Task: estimate the r²SCAN result for Cd3SeS2 [Cc, monoclinic].
Answer: volume per atom 26 Å³ per atom